compound & space group & case & method & remark & result \\
\hline
SrNiF4 & Cmcm & on the lattice of SrHgF4 & r²SCAN & - & largest atomic spin magnetic moment 1.813 μ_B \\
TiNbF6 & Fm-3m & - & SCAN & doubtful: a missing or small moment may come from starting with too little spin, or none & largest atomic spin magnetic moment 1.145 μ_B \\
Ba2ScVO6 & Fm-3m & - & PBE+U & - & largest atomic spin magnetic moment 0.000 μ_B \\
MnCaF$_{6}$ & Fm$\bar{3}$m & - & r²SCAN & - & largest atomic spin magnetic moment 2.755 μ_B \\
ReV$_{2}$S$_{4}$Se$_{2}$ & P3m1 & - & HISS & - & largest atomic spin magnetic moment 1.331 μ_B \\
MnAs$_{2}$O$_{6}$ & P$\bar{3}$1m & uud spin arrangement & MS1 & - & largest atomic spin magnetic moment 4.600 μ_B; energy relative to the ferromagnetically initialized state -5.873 meV per Mn atom \\
AuCuFe2O4 & P-6m2 & +2.4% biaxial strain in the (0001) plane & LAK & - & largest atomic spin magnetic moment 4.148 μ_B \\
GdY3Ti4O12 & Pm & - & HISS & not the ground state & largest atomic spin magnetic moment 6.941 μ_B \\
WRh$_{2}$MnO$_{8}$ & P2/m & - & HSE06 & - & largest atomic spin magnetic moment 3.080 μ_B \\
In$_{3}$MnSr & Pm$\bar{3}$m & uniaxial strain ε = +2% along [001] & N12-SX & - & largest atomic spin magnetic moment 3.004 μ_B \\
Am2O2BrCl & P4mm & - & mBEEF & - & largest atomic spin magnetic moment 6.147 μ_B \\
MnPbBaO$_{4}$ & I4mm & - & ωB97X & - & largest atomic spin magnetic moment 2.859 μ_B \\